Computed values

## a Si dangling bond (backed by three C) near the interface of nitrided SiO2 on the polar faces of 4H-SiC, 0.7 Å into the 4H-SiC from interface 1, the Si face, (0001), of 4H-SiC against nitrided SiO2
DFT (r2SCAN) results
remark: one site in one model; the same calculation in HSE06 failed its lab check
(+1/0) charge transition level above the VBM of 4H-SiC: 1.07 eV
(0/-1) charge transition level above the VBM of 4H-SiC: 2.44 eV